DFT results

ωB97X-D3(BJ) predicts that the gas-phase silylation CrO2Cl2 + SiH2Cl2 → CrO2(SiHCl2)Cl + HCl (remark: a species has a lower, rearranged form) has a reaction entropy ΔSr (298 K, 1 bar) of -7.0 J/(mol K) and a ZPE contribution to the enthalpy of reaction of -7.0 kJ mol⁻¹.
ωB97X-D3(BJ) predicts that the gas-phase abstraction by Cl from Cu(N,N'-dimethylacetamidinate), giving Cu(CH₃NC(CH₃)NCH₂) + HCl (Me-amd: N,N'-dimethylacetamidinate) has a reaction entropy ΔSr (298 K, 1 bar) of 11.9 J/(mol K) and a ZPE contribution to the enthalpy of reaction of -13.8 kJ mol⁻¹.
ωB97X-D3(BJ) predicts that the gas-phase protolysis AlH(CH3)2 + (CH3)2NNH2 → AlH(CH3N(CH3)NH)(CH3) + CH4 has a reaction entropy ΔSr (298 K, 1 bar) of -47.9 J/(mol K) and a ZPE contribution to the enthalpy of reaction of 0.0 kJ mol⁻¹.
ωB97X-D3(BJ) predicts that the gas-phase abstraction Ni(EtCp)2 + OH → Ni(cyclo[C(CH2CH2)CHCHCHCH])(EtCp) + H2O has a reaction entropy ΔSr (298 K, 1 bar) of -16.5 J/(mol K) and a ZPE contribution to the enthalpy of reaction of 1.5 kJ mol⁻¹.
ωB97X-D3(BJ) gives the gas-phase abstraction by O from Cu(N,N'-dimethylacetamidinate), giving Cu(CH₃NC(CH₂)NCH₃) + OH (Me-amd: N,N'-dimethylacetamidinate) a reaction entropy ΔSr (298 K, 1 bar) of 17.3 J/(mol K) and a ZPE contribution to the enthalpy of reaction of -14.1 kJ mol⁻¹.
ωB97X-D3(BJ) gives the exchange reaction NbBr₅(g) + BCl₃(g) → NbBr₄Cl(g) + BBrCl₂(g) a reaction entropy ΔSr (298 K, 1 bar) of 16.6 J/(mol K) and a ZPE contribution to the enthalpy of reaction of -0.2 kJ mol⁻¹.
PBE0-D3(BJ) predicts that the gas-phase reaction Ge(C5Me5)2 → Ge(C5Me5) + C5Me5 (remark: not checked against measurements) has a ΔrS(298 K, 1 bar) of 183 J/(mol K).
ωB97X-D3(BJ) predicts that the exchange reaction InF₃(g) + SiH(CH₃)₃(g) → InHF₂(g) + SiF(CH₃)₃(g) has a reaction entropy ΔSr (298 K, 1 bar) of 3.9 J/(mol K) and a ZPE contribution to the enthalpy of reaction of -3.2 kJ mol⁻¹.
ωB97X-D3(BJ) predicts that the gas-phase protolysis W(CH3)6 + N2H4 → W(NH2NH)(CH3)5 + CH4 has a reaction entropy ΔSr (298 K, 1 bar) of -36.7 J/(mol K) and a ZPE contribution to the enthalpy of reaction of 0.2 kJ mol⁻¹.
ωB97X-D3(BJ) predicts that the gas-phase abstraction Rh(acac)(cod) + CH3 → Rh(CH3C(O)CHC(CH2)O)(cod) + CH4 (acac: acetylacetonate, cod: 1,5-cyclooctadiene) has a reaction entropy ΔSr (298 K, 1 bar) of -6.6 J/(mol K) and a ZPE contribution to the enthalpy of reaction of 4.7 kJ mol⁻¹.
PBE0-D3(BJ) predicts that the gas-phase reaction Hf(nPr)(OMe)3 → Hf(OMe)3 + nPr (remark: not checked against measurements) has a ΔrS(298 K, 1 bar) of 195 J/(mol K).
ωB97X-D3(BJ) gives the gas-phase reaction HCl + Si(NH2)(OSiH3)3 → NH3 + SiCl(OSiH3)3 (second reactant: a molecular model of an amino group on oxide; surface modeled: silicon oxynitride) a reaction entropy ΔSr (298 K, 1 bar) of 0.8 J/(mol K).
ωB97X-D3(BJ) gives the gas-phase abstraction SiH(N(CH3)2)3 + NH2 → Si(N(CH3)2)3 + NH3 a reaction entropy ΔSr (298 K, 1 bar) of 18.1 J/(mol K) and a ZPE contribution to the enthalpy of reaction of 14.5 kJ mol⁻¹.
ωB97X-D3(BJ) predicts that the gas-phase protolysis CrO2Cl2 + CH3CH(CH3)OH → CrO2(CH3CH(CH3)O)Cl + HCl has a reaction entropy ΔSr (298 K, 1 bar) of -31.3 J/(mol K) and a ZPE contribution to the enthalpy of reaction of -9.8 kJ mol⁻¹.
ωB97X-D3(BJ) predicts that the exchange reaction RhH(CO)₄(g) + In(CH₃)₃(g) → Rh(CH₃)(CO)₄(g) + InH(CH₃)₂(g) has a reaction entropy ΔSr (298 K, 1 bar) of -16.3 J/(mol K) and a ZPE contribution to the enthalpy of reaction of 0.3 kJ mol⁻¹.
ωB97X-D3(BJ) gives the gas-phase abstraction Ga(C2H5)3 + CH3 → Ga(CH3CH)(C2H5)2 + CH4 a reaction entropy ΔSr (298 K, 1 bar) of 1.5 J/(mol K) and a ZPE contribution to the enthalpy of reaction of 6.3 kJ mol⁻¹.